Ca1 Mg4 Y1 in #216, Mn replacing Mg, 1/16 substitution by optB86b-vdW (remark: doubtful) => M$_{tot}$ per cell 3.983 μ_B
Ge1 O6 Pb1 Ti2 in #107 by MACE-MPA-0 (machine-learned potential) => volume 14 Å^3/atom